{"formula": "α-Al2O3", "sg": "R-3c", "case": "vacancy on the Al sublattice paired with H at an interstitial site, charge 0, spin 1, about C1 symmetry, nucleus: Al with 6 O at 1.83 to 1.96 Å, 1.87 Å from the atom with the most spin", "xc": "DFT-HSE06", "remark": "the ground state is unsure", "²⁷Al quadrupolar coupling constant [MHz]": -2.04, "EFG asymmetry parameter η": 0.28, "∫(ρ↑ − ρ↓) dV over the atom's Voronoi cell [electrons]": -0.007, "l = 0 projected spin population in the atom's PAW sphere [electrons]": -0.003, "l = 1 component of the spin population in the atom's PAW sphere [electrons]": -0.005, "d-orbital spin population in the atom's PAW sphere [electrons]": -0.001}
{"formula": "the aqueous cleavage of the Si-O bond of Si(CH3)(OH)2-OSi(OH)3 (a cluster model of a low-k organosilicate) by HF", "case": "3 further explicit waters, etchant at 1 mol/L, an alternative to the lowest path found, associative path", "xc": "PBE0-D3(BJ)/SMD//B3LYP-D4", "remark": "this method missed its lab check", "ΔG‡ at 25 °C (maximum rise in G from the reactants or any prior minimum) [kJ/mol]": 73.8}
{"formula": "the gas-phase ion-pair formation e⁻ + Ru(allyl)I(CO)2 → Ru(allyl)(CO)2⁺ + I⁻ + e⁻", "xc": "PBE0-D3(BJ)//ωB97X-D3(BJ)", "remark": "not checked against measurements", "thermochemical threshold E_th(0 K) [eV]": 6.51}
{"formula": "the gas-phase ion-pair formation e⁻ + SiFBrI2 → SiFI2⁺ + Br⁻ + e⁻", "xc": "PBE0-D3(BJ)//ωB97X-D3(BJ)", "remark": "not checked against measurements", "thermochemical threshold E_th(0 K) [eV]": 8.10}
{"formula": "amorphous multicomponent oxide with In, Ga and Zn cations in a mole ratio of 1:3:2", "case": "O atom (bonded to 3 Ga; 3.05 Å from the defect) at an O vacancy (charge 0; the missing O was bonded to 2 In and 1 Ga; nearest metals Ga at 1.6 Å, In at 1.7 Å, In at 2.2 Å, Zn at 2.7 Å and Ga at 2.7 Å)", "xc": "DFT-r2SCAN", "remark": "such values missed their lab check; a learned potential made the glass", "¹⁷O QCC (C_Q) [MHz]": 4.92, "EFG asymmetry parameter η": 0.02}
{"formula": "amorphous Ga2O3", "case": "Ga atom (neighbours O at 1.76, 1.85 and 1.90 Å; H at 1.56 Å; nearest metal Ga at 3.10 Å; 1.56 Å from the defect) at an O vacancy holding two H (charge +2; as one H on metal and a hydroxyl; the missing O was bonded to 4 Ga; nearest metals Ga at 1.8 Å, Ga at 2.1 Å, Ga at 2.2 Å, Ga at 2.4 Å and Ga at 3.3 Å)", "xc": "LAK on r2SCAN geometries", "remark": "such values missed their lab check; a learned potential made the glass", "C_Q (e²qQ/h) of ⁷¹Ga [MHz]": -27.7, "EFG asymmetry parameter η": 0.29}
{"formula": "P at the Σ3 (111)[1-10] symmetric tilt grain boundary (coherent twin) in fcc Cu", "case": "substituting for Cu, 1.51 solute atoms per nm²", "xc": "DFT-r2SCAN", "remark": "the solute's site lies off the boundary plane", "closest P-Cu approach [Å]": 2.52, "Bader charge of the P solute [e]": -0.58, "segregation-induced normal expansion of the grain boundary, relative to the undecorated boundary [Å]": 0.00}
{"formula": "Co", "sg": "P63/mmc", "case": "substitutional Fe on the Co site at a prismatic ⟨a⟩ edge dislocation, Burgers vector b = 1/3⟨11-20⟩, dislocation line ∥ [0001], glide plane (1-100), defect spacing along the line 8.2 Å", "xc": "r2SCAN on RPBE geometries", "remark": "this method missed its lab check in other metals; this method wrongly puts fcc cobalt below hcp", "defect–dislocation interaction energy, with attraction counted as positive [eV]": 0.53}
{"formula": "three-step thermal ALD of Mo on the Mo(110) surface with sequential MoO2Br2, O2 and H2 exposures", "case": "doses: 10 Pa for 2 s then 100 Pa for 10 s then 100 Pa for 10 s, with 5 s purges", "xc": "a mean-field microkinetic model on r2SCAN+rVV10//rev-vdW-DF2 (worse than guessing on published processes)", "remark": "this model missed its lab check; saturation is unsure, as dense layers rebuild the surface; no growth of Mo, with solid MoO2 favoured; that may be false, as this functional puts deposition too far uphill", "net areal density of Mo atoms added per cycle at 100 °C [atoms/nm²]": 0.00, "net areal density of Mo atoms added per cycle at 200 °C [atoms/nm²]": 0.00, "net areal density of Mo atoms added per cycle at 300 °C [atoms/nm²]": 0.00, "net areal density of Mo atoms added per cycle at 400 °C [atoms/nm²]": 0.00}
{"formula": "asymmetric 46.4° grain boundary (12 -11 5)/(16 -3 -5) (Σ29) in CsCl-type RhAl", "xc": "LAK + Landauer transport", "remark": "the same calculation in r2SCAN missed its lab check on pure metals' clean boundaries; a form of nearly equal energy has another resistance; may not be converged", "resistance–area product (RA) [fΩ m²]": 4.79, "mean electron reflectance with the (12 -11 5) grain as the incident side [%]": 65.5, "mean electron reflectance with the (16 -3 -5) grain as the incident side [%]": 67.9, "Landauer–Büttiker conductance per unit area [×10¹⁵ S/m²]": 0.1394}
{"formula": "NH2/NH-terminated amorphous Si3N4 (4.3 NH2/nm², 4.3 NH/nm²)", "case": "(cyclopentadienyl)tris(dimethylamido)hafnium adsorbed on a full inhibitor layer of benzenethiol (bound by PhSH + NH2* → C6H5S* + NH3; 3.4 per nm²), less one molecule per cell,, in-plane cell area 1.16 nm²", "xc": "transition-state theory on optB88-vdW//r2SCAN+rVV10", "remark": "not checked against measurements; one patch of a glass that a learned potential made; the slab has a lower form; with estimated vibrations", "Arrhenius activation energy of molecular desorption at 250 °C [eV]": 1.02, "log10 k_des (k_des in s⁻¹) for desorption of the intact molecule at 150 °C": 6.9, "log10 k_des (k_des in s⁻¹) for desorption of the intact molecule at 250 °C": 9.2, "log10 k_des (k_des in s⁻¹) for desorption of the intact molecule at 350 °C": 10.8}
{"formula": "FCC Rh (111) / C11b MoSi2 (110) heterostructure", "case": "listed bottom to top, 3:1 surface-cell match, strain ≤ 1.6%, close-packed rows parallel", "xc": "r2SCAN + Landauer transport", "remark": "this method missed its lab check on sharp joins of pure metals; an idealized interface; sensitive to the cell, as the crystal has few channels; it has moments that may be an artifact", "resistance–area product (RA) [fΩ m²]": 12.7, "R̄ (incident from bottom Rh) [%]": 97.4, "mean electron reflection probability, upper MoSi2 side [%]": 49.8, "Landauer–Büttiker conductance per unit area [×10¹⁵ S/m²]": 0.05790}
{"formula": "gas-phase dissociation GaMe(iBu) → GaMe + iBu", "xc": "CCSD(T)//ωB97X-D3(BJ)", "remark": "not checked against measurements", "dissociation energy at 0 K [eV]": 1.28}
{"formula": "pyrrole adsorbed on bare β-Mo2N(001)", "case": "molecularly adsorbed at 0.69 per nm²", "xc": "r2SCAN+rVV10", "remark": "the surface is metastable, as it has a lower form", "Q_Bader(adsorbate), net [e]": -0.91, "ΔWF on adsorption [eV]": -0.43}
{"formula": "gaseous ZrClBr3", "case": "name: tribromochlorozirconium", "xc": "ωB97M-V//ωB97X-D3(BJ)", "vertical ionization potential [eV]": 10.91}
{"formula": "the aqueous cleavage of the Ge-Si bond of GeH(GeH3)(SiH3)-SiH3 (a cluster model of SiGe) by F⁻", "case": "3 further explicit waters, etchant at 1 mol/L, an alternative to the lowest path found, direct path with no adduct", "xc": "PBE0-D3(BJ)/SMD//B3LYP-D4", "remark": "this method missed its lab check; rough, as a constrained structure stands in for a saddle; ωB97M-V's barriers for Ge and SiGe are far above those from measured etch rates", "ΔG‡ at 25 °C (maximum rise in G from the reactants or any prior minimum) [kJ/mol]": 185.9}